First-principles data

* Cd4HgTe5 (R3m): WC me* 0.04 m₀
* orthorhombic Ca3SeSiC2 (Cmmm): optB86b-vdW me* 0.28 m₀
* monoclinic Ba2SrZnS4 (P2/m): r²SCAN+SOC me* 0.26 m₀
* monoclinic Na2Ag2ThS4 (C2/m): rev-vdW-DF2 me* 0.30 m₀
* monoclinic Hf2SnPbO8 (C2): DFT-r2SCAN me* 0.47 m₀
* rhombohedral BaSc2HfO6 (R3): DFT (LDA) me* 1.74 m₀
* RbRhTe2 (R-3m): DFT-PBEsol (remark: doubtful: two programs disagree under PBEsol) me* 0.18 m₀
* trigonal LiSrRhF6 (P312): r²SCAN+SOC (remark: doubtful) me* 5.88 m₀
* La2NbAsO8 (I-4m2): HISS me* 1.41 m₀
* tetragonal Ga2BP3 (I-4m2): LAK me* 0.38 m₀
* RbAg2CuS2 (I4/mmm): DFT-r2SCAN me* 0.24 m₀
* trigonal LaAg2InO4 (P-3m1): DFT (LDA) me* 0.36 m₀
* KNaC2N2 (C2/c): DFT (LDA) (remark: doubtful: it relaxed to a cell whose proportions differ from the given one's by over 8%) me* 0.93 m₀
* SnPt2S6 (C2/m): optB88-vdW me* 0.60 m₀
* CoAg3C6P6 (P-31m): MGGAC (remark: doubtful) me* 3.70 m₀
* LaSc3O6 (R-3): DFT-r2SCAN me* 1.56 m₀